Computed values

r2SCAN meta-GGA gives strontium thioindate (SrIn2S4) (space group I422) a static k value of 11.7.

MACE-MPA-0 (machine-learned potential) gives hafnium niobium nitride (Hf2NbN) (space group Cmmm) (remark: without LO-TO splitting) a top zone-centre optical mode of 466 cm-1.

v2-sregTM gives calcium magnesium sulfide (Ca2MgS3) (space group Immm) (remark: doubtful) an effective mass of electrons of 0.43 mₑ.

PBEsol0 predicts that BiTeSe (space group C2/m) has a computed minimum direct band gap of 1.240 eV.